First-principles data

Crystal & Symmetry & Functional & Result \\
\hline
MnZnS₂ & P3m1 & r²SCAN & density 3.75 g cm⁻³; ΔE vs. competing phases 7 meV/atom; cohesive energy 3.70 eV atom⁻¹ \\
V₂NaKO₆ & C2/c & r²SCAN & density 2.91 g cm⁻³; cohesive energy 5.37 eV atom⁻¹ \\
Be₂Rh₃Si & P3̄m1 & r²SCAN & density 8.77 g cm⁻³; ΔE vs. competing phases -29 meV/atom; cohesive energy 5.63 eV atom⁻¹; DOS at E_F 0.16 per eV per atom \\
Sn₄Pt₂RhCo & P2/m & r²SCAN & density 11.15 g cm⁻³; ΔE vs. competing phases 74 meV/atom; cohesive energy 4.70 eV atom⁻¹; DOS at E_F 0.43 per eV per atom \\
LiMnNiGe & F-43m & GGA-PBE & density 6.43 g cm⁻³; cohesive energy 3.67 eV atom⁻¹; DOS at E_F 0.58 per eV per atom \\
Ir₃As₂P₄ & P2₁/c & r²SCAN & density 9.77 g cm⁻³; cohesive energy 5.26 eV atom⁻¹ \\
CuSrSF & P4/nmm & r2SCAN+rVV10 & density 5.09 g cm⁻³; ΔE vs. competing phases -26 meV/atom; cohesive energy 4.85 eV atom⁻¹ \\
RhNi₄SrSb₃ & Amm2 & r²SCAN & density 7.98 g cm⁻³; ΔE vs. competing phases 32 meV/atom; cohesive energy 4.12 eV atom⁻¹; DOS at E_F 0.58 per eV per atom \\